Calculations on Cd2Ge2PBi3 in #5 with PBEsol yield a formation energy from the elements of 0.1 eV per atom. Calculations on W2IrRh in #139 with LDA (remark: doubtful: it includes the strain energy of another functional's geometry) yield a formation energy from the elements of -0.2 eV per atom. Calculations on Ta2Si3C5 in #8 with r2SCAN+rVV10 (remark: doubtful: it includes the strain energy of another functional's geometry) yield a formation energy from the elements of 0.0 eV per atom. Calculations on CsTlO2 in #166 with PBEsol yield a formation energy from the elements of -1.0 eV per atom. With PBEsol, we obtain for K2PbGe2Se4 in #12 a formation energy from the elements of -0.6 eV per atom. Calculations on Mo2VReS8 in Imm2 with r2SCAN+D3(BJ) yield a formation energy from the elements of -1.0 eV per atom. Calculations on TiSn3S3Se5 in Pm with r2SCAN-L (remark: doubtful: it includes the strain energy of another functional's geometry) yield a formation energy from the elements of -0.6 eV per atom. Calculations on MgGeF4 in #1 with LDA (remark: doubtful: it includes the strain energy of another functional's geometry) yield a formation energy from the elements of -2.9 eV per atom. With HSE06, we obtain for Sc4Mn4PbSi3 in I4mm a formation energy from the elements of -0.5 eV per atom. With PET-MAD-S 1.6 (machine-learned potential), we obtain for a sheet of ordered InTe0.625Se0.125S0.25 a formation energy from the elements of -0.5 eV per atom. Calculations on ordered Sc2Sn0.25Si0.25Ge0.5S in #12 with PBEsol yield a formation energy from the elements of -1.3 eV per atom. Calculations on Cr3W3Pt2 in #155 with LDA (remark: doubtful: it includes the strain energy of another functional's geometry) yield a formation energy from the elements of 0.0 eV per atom. Calculations on LaPd2Ga in R-3m with PET-OMat-S (machine-learned potential) yield a formation energy from the elements of -0.8 eV per atom. With MACE-MPA-0 (machine-learned potential), we obtain for Mg2CuAl in #99 a formation energy from the elements of -0.1 eV per atom. With r2SCAN, we obtain for ordered Hf1.5Zr1.5O in #1 a formation energy from the elements of -1.5 eV per atom. Calculations on BaSrSb2O7 in #38 with rMS-RPBEl (remark: doubtful: it includes the strain energy of another functional's geometry) yield a formation energy from the elements of -1.8 eV per atom. Calculations on Fe10SnPb in #12 with MACE-MPA-0 (machine-learned potential) yield a formation energy from the elements of 0.2 eV per atom. Calculations on Ca3Tl4Al2 in #12 with r2SCAN yield a formation energy from the elements of -0.3 eV per atom. With PBEsol, we obtain for InHfZr4N4 in #8 a formation energy from the elements of -1.0 eV per atom. With AM05, we obtain for MoCu2Ru2Ni3 in #25 a formation energy from the elements of 0.2 eV per atom. Calculations on Ti5Re2Mo in #25 with PET-OMAD-S (machine-learned potential) yield a formation energy from the elements of -0.2 eV per atom. Calculations on a sheet of USeO5 in P21/m (1 layer) with r2SCAN+D3(BJ) yield a formation energy from the elements of -2.1 eV per atom. Calculations on Pb4Cd2Se5Te in P-3m1 with rVV10 (remark: doubtful: it includes the strain energy of another functional's geometry) yield a formation energy from the elements of -0.5 eV per atom. Calculations on PtIBrCl in #5 with mBEEF (remark: doubtful: it includes the strain energy of another functional's geometry) yield a formation energy from the elements of -0.4 eV per atom.